LiPd (P-6m2), (11-20) surface, 8.2 Å film / DFT-PBEsol (remark: doubtful) / density of states within about 0.2 eV of the Fermi level 0.450 states/eV per atom
rhombohedral BiFeO3 (R3c), Mn substituting for Fe, 1 in 6 / DFT-PBE / net spin moment of the cell 1 μB / largest spin moment on one atom 3.888 μB
NaLiPd6 (C2/m, #12), +2% biaxial strain in the (001) plane, {101} in the parent tetragonal cell / DFT-PBEsol / density of states within about 0.4 eV of the Fermi level 0.995 states/eV per atom
quartz (SiO2) (P3221, #154), (0001) face, 5.5 Å thick / HSE06@PBE / calculated band gap 5.40 eV; vs expt.: bulk SiO2 (quartz, P3121): band gap 9.0 eV (approximate)
(11-20) In3Al2P3As2 surface (R3m, #160), 8.3 Å thick / WC (remark: doubtful: it includes the strain energy of another functional's geometry) / surface energy 0.69 J/m²
Mo2SSe3 (P21/m, #11), two-dimensional (2D) nanosheet, 2-layer slab / PBE+D3(BJ) / electron affinity 4.25 eV
SnSiGe2O8 (P-1, #2) / DFT-PBE / electron effective mass 0.24 electron masses
(111) α-Fe surface, 4.9 Å thick / DFT-PBEsol / mean distance to the nearest neighbour 2.368 Å / distance between the film's outermost nuclei 3.795 Å / shortest distance between two atoms 2.331 Å